Relaxed structures from a DFT study of interstitial Ti at the Frank partial of vacancy type in Si (Fd-3m)

They can include metastable forms and reference structures, such as a clean host or a free molecule. Learned potentials proposed many of the starting structures, and made any amorphous part.

The defect in the dipole's cell (Si616Ti, net moment 2 μB), relaxed in r2SCAN:
617
Lattice="21.269 -20.057 -2.2998 19.0102 20.057 1.6686 0 0 15.3992" pbc="T T T"
Si 31.862 -7.071 -0.55
Si 34.029 -6.042 -0.575
Si 34.026 -3.641 -0.586
Si 29.567 -3.199 -0.608
Si 36.264 -2.786 -0.607
Si 22.994 -13.386 -0.358
Si 23.025 -11.035 -0.364
Si 29.715 -10.605 -0.446
Si 25.253 -10.167 -0.394
Si 25.284 -7.811 -0.397
Si 20.741 -7.293 -0.358
Si 27.473 -6.819 -0.437
Si 20.733 -4.987 -0.355
Si 27.494 -4.45 -0.427
Si 22.934 -4.215 -0.365
Si 18.607 -1.134 -0.373
Si 18.437 -17.278 -0.329
Si 20.71 -16.523 -0.34
Si 20.738 -14.173 -0.336
Si 16.198 -13.293 -0.295
Si 16.207 -10.937 -0.29
Si 18.488 -10.329 -0.327
Si 18.502 -8.013 -0.336
Si 14.021 -6.875 -0.292
Si 14.039 -4.541 -0.33
Si 16.346 -4.166 -0.346
Si 22.768 -1.935 -0.301
Si 24.875 -1.102 -0.252
Si 11.76 -9.704 -0.191
Si 11.73 -7.318 -0.162
Si 24.749 1.166 -0.19
Si 7.357 -6.045 -0.082
Si 26.988 1.432 -0.15
Si 7.391 -3.629 -0.041
Si 9.662 -2.882 -0.046
Si 2.813 -0.38 0.047
Si 7.312 0.439 0.133
Si 9.548 -0.348 0.243
Si 32.796 -0.378 1.228
Si 30.424 0.265 1.187
Si 30.72 -3.924 1.335
Si 32.867 -2.838 1.327
Si 13.185 -1.366 1.273
Si 39.692 -0.379 1.312
Si 37.441 0.394 1.293
Si 30.719 -6.345 1.373
Si 15.464 -1.138 1.429
Si 30.755 3.16 1.42
Si 33.012 3.724 1.383
Si 32.934 6.127 1.417
Si 26.369 -13.261 1.539
Si 26.395 -10.886 1.526
Si 28.577 -9.891 1.486
Si 28.61 -7.505 1.479
Si 24.13 -7.136 1.538
Si 24.135 -4.805 1.549
Si 26.329 -3.858 1.527
Si 15.437 1.127 1.526
Si 28.554 7.387 1.497
Si 28.519 9.766 1.523
Si 21.86 -17.287 1.582
Si 24.118 -16.49 1.572
Si 17.318 -14.118 1.622
Si 24.14 -14.128 1.564
Si 19.596 -13.419 1.594
Si 19.625 -11.079 1.594
Si 21.879 -10.312 1.566
Si 15.115 -10.08 1.645
Si 21.902 -7.978 1.562
Si 15.112 -7.738 1.629
Si 17.403 -7.234 1.592
Si 17.425 -4.937 1.58
Si 19.644 -4.221 1.573
Si 12.968 -3.651 1.594
Si 19.623 -1.915 1.561
Si 26.146 -1.551 1.641
Si 21.768 -1.146 1.62
Si 17.544 1.949 1.598
Ti 28.487 2.422 1.624
Si 23.955 4.185 1.647
Si 26.26 4.563 1.608
Si 26.28 6.902 1.594
Si 21.787 8.043 1.648
Si 21.8 10.362 1.647
Si 24.08 10.986 1.612
Si 24.093 13.348 1.625
Si 12.841 -10.624 1.719
Si 21.715 1.154 1.675
Si 17.362 4.228 1.674
Si 12.777 4.416 1.737
Si 19.561 5.007 1.661
Si 19.549 7.314 1.671
Si 14.993 7.805 1.712
Si 15.023 10.165 1.717
Si 17.25 11.043 1.686
Si 17.277 13.396 1.687
Si 19.532 14.188 1.665
Si 19.559 16.539 1.674
Si 21.833 17.293 1.664
Si 8.412 -6.985 1.827
Si 10.658 -6.362 1.789
Si 10.663 -3.945 1.837
Si 23.86 1.918 1.767
Si 12.804 6.793 1.754
Si 10.568 10.585 1.77
Si 3.974 -3.549 1.913
Si 6.245 -2.798 1.901
Si 3.994 2.801 1.947
Si 10.694 3.143 1.933
Si 6.23 3.659 1.937
Si 6.24 6.052 1.911
Si 8.419 7.049 1.878
Si 6.192 -0.386 2.032
Si 27.88 0.026 2.045
Si 3.954 0.408 1.983
Si 10.567 0.678 2.224
Si 29.726 -0.913 3.145
Si 12.609 -0.118 3.14
Si 34.034 0.4 3.145
Si 34.03 -3.647 3.238
Si 36.267 -2.788 3.234
Si 36.284 -0.393 3.194
Si 31.861 -7.069 3.301
Si 34.03 -6.047 3.265
Si 29.61 -3.302 3.312
Si 34.048 2.815 3.312
Si 36.312 3.572 3.278
Si 29.715 -10.604 3.406
Si 27.468 -6.828 3.419
Si 27.497 -4.464 3.442
Si 16.462 -1.898 3.374
Si 14.228 1.583 3.445
Si 29.669 4.121 3.419
Si 29.606 6.493 3.435
Si 31.87 7.049 3.368
Si 18.444 -17.279 3.526
Si 20.714 -16.524 3.512
Si 20.739 -14.174 3.514
Si 22.995 -13.387 3.492
Si 23.025 -11.036 3.487
Si 18.484 -10.334 3.524
Si 25.252 -10.171 3.458
Si 18.504 -8.014 3.514
Si 25.283 -7.817 3.457
Si 20.745 -7.288 3.492
Si 20.744 -4.978 3.493
Si 14.039 -4.54 3.521
Si 16.346 -4.166 3.504
Si 22.948 -4.201 3.483
Si 22.819 -1.914 3.532
Si 18.605 -1.134 3.474
Si 18.552 1.165 3.526
Si 25.18 7.771 3.525
Si 25.174 10.119 3.525
Si 27.443 10.687 3.468
Si 16.186 -13.316 3.556
Si 16.201 -10.952 3.56
Si 14.021 -6.872 3.559
Si 24.944 -1.084 3.579
Si 20.694 1.937 3.584
Si 27.336 3.731 3.59
Si 13.977 3.866 3.637
Si 20.658 4.243 3.58
Si 16.166 4.82 3.609
Si 22.876 4.965 3.57
Si 16.16 7.147 3.629
Si 22.891 7.263 3.567
Si 18.386 7.997 3.601
Si 18.402 10.329 3.605
Si 13.88 10.885 3.647
Si 20.655 11.101 3.578
Si 13.904 13.262 3.64
Si 20.68 13.44 3.584
Si 16.13 14.138 3.615
Si 22.957 14.145 3.558
Si 16.147 16.502 3.611
Si 18.406 17.301 3.601
Si 11.76 -9.7 3.663
Si 11.731 -7.315 3.69
Si 24.958 1.185 3.675
Si 11.668 7.486 3.691
Si 11.704 9.874 3.689
Si 7.356 -6.045 3.769
Si 7.39 -3.629 3.809
Si 9.661 -2.882 3.803
Si 9.56 6.319 3.802
Si 2.813 -0.379 3.896
Si 0.564 0.393 3.874
Si 27.263 1.381 3.874
Si 7.366 2.875 3.865
Si 9.549 3.889 3.851
Si 7.31 0.44 3.982
Si 9.546 -0.347 4.092
Si 30.756 0.309 4.983
Si 13.183 -1.365 5.121
Si 32.986 -0.438 5.081
Si 37.437 0.393 5.134
Si 30.767 -3.97 5.226
Si 32.918 -2.882 5.179
Si 39.689 -0.378 5.157
Si 30.625 2.896 5.236
Si 32.89 3.659 5.237
Si 28.578 -9.893 5.339
Si 28.614 -7.507 5.335
Si 30.739 -6.375 5.253
Si 15.462 -1.137 5.276
Si 32.92 6.082 5.269
Si 21.862 -17.287 5.434
Si 24.119 -16.49 5.424
Si 24.14 -14.128 5.414
Si 19.596 -13.42 5.444
Si 26.369 -13.261 5.39
Si 19.624 -11.081 5.444
Si 26.396 -10.886 5.378
Si 21.878 -10.314 5.416
Si 21.899 -7.98 5.413
Si 17.401 -7.237 5.441
Si 24.126 -7.137 5.388
Si 17.425 -4.939 5.428
Si 24.129 -4.808 5.402
Si 19.645 -4.222 5.42
Si 26.318 -3.863 5.383
Si 12.967 -3.651 5.444
Si 19.636 -1.916 5.399
Si 15.437 1.128 5.374
Si 17.545 1.95 5.445
Si 28.545 7.408 5.374
Si 28.515 9.781 5.389
Si 17.319 -14.122 5.472
Si 15.11 -10.089 5.493
Si 15.11 -7.744 5.477
Si 26.108 -1.565 5.533
Si 21.785 -1.147 5.451
Si 21.743 1.154 5.499
Si 17.363 4.228 5.522
Si 23.941 4.184 5.496
Si 26.239 4.584 5.509
Si 19.563 5.007 5.509
Si 26.266 6.921 5.453
Si 19.549 7.314 5.519
Si 21.788 8.042 5.496
Si 21.8 10.361 5.496
Si 17.248 11.044 5.535
Si 24.081 10.982 5.459
Si 24.093 13.345 5.473
Si 17.276 13.397 5.535
Si 19.531 14.189 5.513
Si 19.558 16.54 5.522
Si 21.832 17.295 5.512
Si 12.836 -10.638 5.567
Si 10.657 -6.36 5.64
Si 23.898 1.909 5.578
Si 12.776 4.418 5.586
Si 12.803 6.794 5.603
Si 14.991 7.806 5.561
Si 15.022 10.166 5.566
Si 10.567 10.587 5.621
Si 8.41 -6.979 5.683
Si 10.662 -3.943 5.687
Si 8.419 7.049 5.729
Si 3.973 -3.546 5.76
Si 6.244 -2.797 5.751
Si 3.953 0.408 5.833
Si 3.993 2.801 5.797
Si 10.694 3.143 5.782
Si 6.23 3.659 5.787
Si 6.24 6.052 5.762
Si 6.192 -0.385 5.882
Si 27.742 0.118 5.872
Si 10.565 0.678 6.074
Si 29.741 -0.704 6.852
Si 12.607 -0.119 6.989
Si 34.093 0.401 7.023
Si 34.04 -6.057 7.124
Si 34.052 -3.661 7.105
Si 29.603 -3.173 7.11
Si 36.282 -2.791 7.091
Si 36.323 -0.396 7.063
Si 34.036 2.816 7.14
Si 36.303 3.57 7.123
Si 31.875 -7.088 7.17
Si 16.466 -1.898 7.217
Si 29.633 3.974 7.198
Si 29.626 6.401 7.247
Si 31.868 7.029 7.209
Si 22.996 -13.384 7.342
Si 23.027 -11.032 7.336
Si 29.716 -10.608 7.258
Si 25.256 -10.162 7.307
Si 25.289 -7.804 7.306
Si 20.737 -7.296 7.341
Si 27.48 -6.805 7.269
Si 20.731 -4.989 7.343
Si 27.513 -4.428 7.285
Si 22.932 -4.214 7.333
Si 18.611 -1.135 7.312
Si 14.223 1.583 7.29
Si 27.44 10.695 7.326
Si 18.439 -17.277 7.373
Si 20.712 -16.523 7.361
Si 20.74 -14.173 7.364
Si 16.183 -13.32 7.404
Si 16.198 -10.957 7.409
Si 18.48 -10.339 7.373
Si 18.498 -8.02 7.363
Si 14.02 -6.876 7.407
Si 14.039 -4.542 7.369
Si 16.345 -4.166 7.351
Si 22.772 -1.933 7.389
Si 24.883 -1.113 7.447
Si 18.567 1.165 7.363
Si 20.714 1.935 7.415
Si 27.331 3.669 7.414
Si 20.655 4.241 7.429
Si 22.87 4.963 7.425
Si 22.888 7.263 7.417
Si 25.174 7.779 7.385
Si 18.384 7.998 7.448
Si 25.171 10.125 7.378
Si 20.654 11.103 7.425
Si 20.679 13.442 7.432
Si 22.955 14.148 7.404
Si 18.406 17.301 7.449
Si 11.759 -9.708 7.509
Si 11.729 -7.32 7.538
Si 24.853 1.153 7.548
Si 13.977 3.867 7.485
Si 16.165 4.821 7.457
Si 16.159 7.148 7.477
Si 11.668 7.486 7.542
Si 11.705 9.874 7.54
Si 18.401 10.33 7.453
Si 13.88 10.885 7.497
Si 13.904 13.263 7.488
Si 16.13 14.138 7.463
Si 16.148 16.502 7.458
Si 7.354 -6.038 7.619
Si 7.389 -3.624 7.66
Si 9.661 -2.88 7.653
Si 2.811 -0.38 7.746
Si 0.561 0.393 7.724
Si 27.131 1.378 7.721
Si 7.366 2.874 7.715
Si 9.549 3.889 7.701
Si 9.561 6.318 7.652
Si 7.31 0.44 7.833
Si 9.547 -0.346 7.943
Si 30.737 0.35 8.822
Si 32.97 -0.432 8.919
Si 30.738 -3.904 9.044
Si 32.913 -2.872 9.024
Si 13.19 -1.365 8.97
Si 39.7 -0.379 9.016
Si 37.454 0.395 9
Si 30.725 -6.336 9.083
Si 15.47 -1.137 9.123
Si 30.62 2.9 9.088
Si 32.888 3.654 9.078
Si 32.92 6.075 9.115
Si 26.369 -13.259 9.239
Si 26.397 -10.883 9.226
Si 28.579 -9.888 9.187
Si 28.616 -7.499 9.181
Si 24.123 -7.139 9.237
Si 24.123 -4.811 9.249
Si 26.313 -3.864 9.228
Si 15.437 1.128 9.214
Si 28.555 7.357 9.195
Si 28.521 9.749 9.223
Si 21.862 -17.287 9.282
Si 24.12 -16.489 9.273
Si 17.316 -14.124 9.321
Si 24.141 -14.127 9.264
Si 19.593 -13.422 9.294
Si 19.622 -11.083 9.293
Si 21.876 -10.315 9.265
Si 15.107 -10.092 9.341
Si 21.896 -7.983 9.262
Si 15.106 -7.748 9.326
Si 17.396 -7.24 9.29
Si 17.419 -4.943 9.278
Si 19.636 -4.225 9.27
Si 12.968 -3.651 9.292
Si 19.611 -1.919 9.251
Si 21.752 -1.148 9.305
Si 17.544 1.95 9.279
Si 23.949 4.187 9.347
Si 26.253 4.572 9.329
Si 26.266 6.909 9.301
Si 21.781 8.046 9.343
Si 21.797 10.365 9.344
Si 24.075 10.996 9.305
Si 24.09 13.355 9.32
Si 12.834 -10.642 9.415
Si 26.076 -1.574 9.384
Si 21.704 1.152 9.36
Si 17.36 4.228 9.37
Si 12.778 4.416 9.436
Si 19.559 5.009 9.356
Si 19.545 7.315 9.367
Si 14.993 7.806 9.411
Si 15.023 10.166 9.416
Si 17.25 11.044 9.385
Si 17.277 13.396 9.385
Si 19.532 14.189 9.363
Si 19.558 16.539 9.372
Si 21.832 17.294 9.362
Si 8.412 -6.984 9.523
Si 10.658 -6.361 9.487
Si 10.663 -3.943 9.535
Si 23.847 1.915 9.451
Si 12.805 6.792 9.453
Si 10.574 10.573 9.482
Si 3.972 -3.548 9.613
Si 6.243 -2.796 9.602
Si 3.994 2.8 9.648
Si 10.695 3.142 9.632
Si 6.23 3.658 9.638
Si 6.24 6.051 9.612
Si 8.42 7.047 9.58
Si 6.189 -0.385 9.732
Si 27.692 0.128 9.705
Si 3.95 0.408 9.684
Si 10.571 0.678 9.924
Si 29.709 -0.678 10.684
Si 12.615 -0.118 10.838
Si 36.277 -2.79 10.939
Si 36.307 -0.394 10.912
Si 34.069 0.401 10.873
Si 31.866 -7.07 11.001
Si 34.037 -6.052 10.97
Si 34.044 -3.655 10.953
Si 29.588 -3.152 10.957
Si 34.028 2.817 10.986
Si 36.298 3.569 10.971
Si 29.717 -10.606 11.104
Si 27.48 -6.802 11.116
Si 27.507 -4.425 11.13
Si 16.462 -1.899 11.072
Si 14.236 1.582 11.141
Si 29.625 3.971 11.057
Si 29.622 6.397 11.097
Si 31.865 7.025 11.054
Si 18.44 -17.277 11.218
Si 20.712 -16.524 11.209
Si 20.739 -14.173 11.213
Si 22.996 -13.384 11.191
Si 23.027 -11.032 11.185
Si 18.478 -10.341 11.222
Si 25.256 -10.162 11.156
Si 18.495 -8.022 11.213
Si 25.289 -7.803 11.154
Si 20.734 -7.299 11.19
Si 20.726 -4.993 11.192
Si 14.038 -4.542 11.219
Si 16.343 -4.167 11.202
Si 22.925 -4.218 11.181
Si 22.744 -1.938 11.238
Si 18.605 -1.135 11.171
Si 18.531 1.165 11.212
Si 25.165 7.805 11.212
Si 25.167 10.142 11.217
Si 27.443 10.688 11.159
Si 16.18 -13.321 11.253
Si 16.196 -10.958 11.259
Si 14.019 -6.875 11.256
Si 24.849 -1.118 11.291
Si 20.666 1.94 11.262
Si 27.321 3.668 11.252
Si 13.979 3.865 11.336
Si 20.651 4.246 11.277
Si 16.167 4.819 11.308
Si 22.867 4.972 11.265
Si 16.16 7.147 11.328
Si 22.883 7.27 11.262
Si 18.386 7.996 11.3
Si 18.401 10.329 11.305
Si 20.654 11.102 11.277
Si 13.911 13.258 11.344
Si 20.678 13.441 11.283
Si 16.136 14.135 11.317
Si 22.955 14.146 11.258
Si 16.155 16.499 11.314
Si 18.411 17.301 11.303
Si 11.759 -9.704 11.355
Si 11.73 -7.318 11.387
Si 24.831 1.148 11.399
Si 11.672 7.478 11.395
Si 11.711 9.863 11.396
Si 13.884 10.881 11.35
Si 7.356 -6.045 11.466
Si 7.39 -3.629 11.508
Si 9.661 -2.882 11.503
Si 9.562 6.315 11.503
Si 2.812 -0.38 11.601
Si 0.562 0.393 11.583
Si 27.108 1.375 11.566
Si 7.367 2.874 11.565
Si 9.55 3.887 11.552
Si 7.311 0.439 11.682
Si 9.548 -0.347 11.791
Si 30.699 0.335 12.693
Si 13.188 -1.365 12.822
Si 32.944 -0.428 12.773
Si 30.726 -6.34 12.924
Si 30.735 -3.915 12.881
Si 32.904 -2.87 12.875
Si 39.684 -0.378 12.869
Si 37.429 0.394 12.857
Si 32.879 3.656 12.922
Si 28.579 -9.889 13.034
Si 28.615 -7.502 13.027
Si 15.467 -1.137 12.977
Si 30.613 2.895 12.951
Si 32.914 6.076 12.962
Si 28.546 7.384 13.031
Si 21.86 -17.287 13.132
Si 24.118 -16.489 13.122
Si 24.14 -14.127 13.113
Si 19.594 -13.421 13.143
Si 26.369 -13.259 13.088
Si 19.622 -11.082 13.142
Si 26.397 -10.884 13.075
Si 21.876 -10.316 13.114
Si 21.895 -7.984 13.111
Si 17.397 -7.24 13.141
Si 24.12 -7.143 13.085
Si 17.419 -4.942 13.128
Si 24.116 -4.817 13.096
Si 19.638 -4.225 13.121
Si 26.301 -3.874 13.074
Si 12.968 -3.651 13.143
Si 19.616 -1.919 13.109
Si 15.44 1.128 13.075
Si 17.548 1.95 13.146
Si 26.23 4.641 13.12
Si 26.253 6.961 13.127
Si 28.519 9.764 13.066
Si 17.316 -14.119 13.17
Si 15.106 -10.091 13.191
Si 15.106 -7.746 13.176
Si 26.046 -1.588 13.215
Si 21.759 -1.146 13.167
Si 21.66 1.155 13.195
Si 17.363 4.228 13.223
Si 23.937 4.199 13.192
Si 19.562 5.007 13.21
Si 19.549 7.314 13.22
Si 21.787 8.044 13.197
Si 21.799 10.362 13.196
Si 17.251 11.043 13.237
Si 24.08 10.986 13.161
Si 24.092 13.348 13.174
Si 17.278 13.396 13.239
Si 19.533 14.189 13.216
Si 19.559 16.539 13.226
Si 21.832 17.294 13.215
Si 12.83 -10.639 13.263
Si 10.658 -6.362 13.337
Si 23.788 1.93 13.269
Si 12.779 4.412 13.288
Si 12.807 6.788 13.305
Si 14.994 7.804 13.263
Si 15.024 10.165 13.27
Si 10.57 10.584 13.321
Si 8.412 -6.985 13.375
Si 10.663 -3.944 13.386
Si 8.42 7.048 13.428
Si 3.974 -3.549 13.463
Si 6.245 -2.799 13.451
Si 27.673 0.086 13.51
Si 3.956 0.408 13.535
Si 3.994 2.801 13.497
Si 10.695 3.141 13.483
Si 6.23 3.659 13.487
Si 6.24 6.052 13.461
Si 6.194 -0.387 13.582
Si 10.568 0.677 13.774
Si 29.646 -0.76 14.528
Si 12.61 -0.119 14.689
Si 34.018 0.402 14.747
Si 36.273 -0.391 14.773
Si 34.041 2.818 14.815
Si 36.307 3.572 14.817
Si 16.463 -1.897 14.924
Si 29.629 4.03 14.882
Si 29.595 6.433 14.937
Si 31.854 7.027 14.898
Si 14.229 1.581 14.995
Si 27.28 3.716 14.997
Si 27.443 10.687 15.011
Si 18.553 1.166 15.078
Si 20.696 1.938 15.137
Si 20.656 4.244 15.132
Si 22.873 4.968 15.125
Si 22.889 7.266 15.119
Si 25.177 7.781 15.082
Si 25.172 10.126 15.079
Si 20.656 11.101 15.128
Si 20.681 13.44 15.134
Si 22.957 14.145 15.108
Si 13.979 3.864 15.187
Si 16.167 4.819 15.159
Si 16.162 7.145 15.179
Si 11.669 7.484 15.241
Si 18.387 7.996 15.151
Si 11.706 9.872 15.239
Si 18.403 10.329 15.156
Si 13.88 10.886 15.2
Si 13.904 13.266 15.196
Si 16.13 14.139 15.167
Si 16.146 16.503 15.167
Si 18.405 17.301 15.154
Si 0.564 0.393 15.427
Si 7.367 2.874 15.415
Si 9.55 3.888 15.401
Si 9.562 6.317 15.351
